Formula, Case, Method, Remark, yi at T_sat(1 Torr)
gaseous AlC6H16N in the saturated vapor over solid Al2(NiPr2)2H4, 2 formula units per primitive cell of the C2/c molecular crystal, r2SCAN-D4//rev-vdW-DF2, "the same calculation in rev-vdW-DF2 missed its lab check on differences between like compounds; melting and decomposition are ignored; this method overstates metal-organics' vapor pressures, on average over tenfold; a very soft mode may overstate the entropy and pressure", 3.5e-06
gaseous Re2(CO)10 in the saturated vapor over solid Re2(CO)10, 2 formula units per primitive cell of the C2/c molecular crystal, rev-vdW-DF2, "this method missed its lab check on differences between like compounds; melting and decomposition are ignored; this method overstates metal-organics' vapor pressures, on average over tenfold; this functional's sublimation energies depend on the pseudopotentials", 1
gaseous Al2(C6H11O)2Cl4 in the saturated vapor over solid Al2(C6H11O)2Cl4 (C6H11O has SMILES [O-]C1CCCCC1), "molecular crystal, space group P-1, 1 formula unit per primitive cell", PBE0-D4//rev-vdW-DF2, "the same calculation in rev-vdW-DF2 missed its lab check on differences between like compounds; melting and decomposition are ignored; this method overstates metal-organics' vapor pressures, on average over tenfold", 1
gaseous Sn2(OiPr)2Cl2 in the saturated vapor over solid Sn2(OiPr)2Cl2, 2 formula units per primitive cell of the P21/c molecular crystal, PBE0-D4//rev-vdW-DF2, "the same calculation in rev-vdW-DF2 missed its lab check on differences between like compounds; melting and decomposition are ignored; this method overstates metal-organics' vapor pressures, on average over tenfold; the molecule's bonding changes as it leaves the crystal", 1
gaseous TaCl4F in the saturated vapor over solid Ta4Cl16F4, "molecular crystal, space group I-4, 1 formula unit per primitive cell", r2SCAN+rVV10//rev-vdW-DF2, the same calculation in rev-vdW-DF2 missed its lab check on differences between like compounds; melting and decomposition are ignored, 1
gaseous W4Cl16S4 in the saturated vapor over solid W4Cl16S4, 2 formula units per primitive cell of the P21/c molecular crystal, rev-vdW-DF2, this method missed its lab check on differences between like compounds; melting and decomposition are ignored; this functional's sublimation energies depend on the pseudopotentials, 4.3e-20
gaseous Ga2(mmp)2(Me)4 in the saturated vapor over solid Ga2(mmp)2(Me)4, "molecular solid, space group: P21/c, formula units per primitive cell: 2, packing: hypothetical, from the In analog", r2SCAN-D4//rev-vdW-DF2, "the same calculation in rev-vdW-DF2 missed its lab check on differences between like compounds; melting and decomposition are ignored; this method overstates metal-organics' vapor pressures, on average over tenfold", 1
gaseous Sb2Cl10 in the saturated vapor over solid Sb2Cl10 (SMILES [Cl][Sb-]1([Cl])([Cl])([Cl])[Cl+][Sb-]([Cl])([Cl])([Cl])([Cl])[Cl+]1), 4 formula units per primitive cell of the P21/c molecular crystal, r2SCAN-D4//rev-vdW-DF2, the same calculation in rev-vdW-DF2 missed its lab check on differences between like compounds; melting and decomposition are ignored, 7.9e-07
gaseous NbBr5 in the saturated vapor over solid Nb2Br10, "molecular solid crystallizing in P-1, primitive cell containing 1 formula unit", rev-vdW-DF2, this method missed its lab check on differences between like compounds; melting and decomposition are ignored; this functional's sublimation energies depend on the pseudopotentials, 1